Computed values

At the SevenNet-0 (machine-learned potential) level, epsilon-FeSi (P213) (+0.8% uniaxial strain along [111]) shows a volume of 11.0 Å³ per atom.
At the CHGNet 0.3.0 (machine-learned potential) level, GaAlAs2 (#156) (biaxially strained by +2.4% in the (0001) plane) shows a volume of 24.1 Å³ per atom.
According to r2SCAN meta-GGA, KCuH3 (#140) has a volume of 11.6 Å³ per atom.
According to r2SCAN meta-GGA, Ti3Al3C5 (#194) (biaxially strained by +1% in the (0001) plane) has a volume of 10.8 Å³ per atom.
According to DFT (PBEsol), TiCoSi (P-62m) has a volume of 12.6 Å³ per atom.
At the DFT (PBEsol) level, MgZnO2 (#187) (under uniaxial strain of +0.8% in the [0001] direction) shows a volume of 11.2 Å³ per atom.
At the PET-MAD-S 1.6 (machine-learned potential) level, Fe4Co (#166) (biaxially strained by -2.4% in the (0001) plane) shows a volume of 9.5 Å³ per atom.
According to Stillinger-Weber (force field), Hg4S2SeTe (#156) (biaxially strained by -1% in the (11-20) plane) has a volume of 27.5 Å³ per atom.
At the TPSS level, InGaN2 (#160) shows a volume of 13.8 Å³ per atom.
At the DFT (PBEsol) level, ScIn2BN4 (P3m1) shows a volume of 12.9 Å³ per atom.
At the r2SCAN meta-GGA level, HfTi5Si6 (#47) (at 10 gigapascals) shows a volume of 14.0 Å³ per atom.
According to DFT-LDA, SnPbSeTe (#11) (biaxially strained by +1.2% in the (100) plane) has a volume of 29.1 Å³ per atom.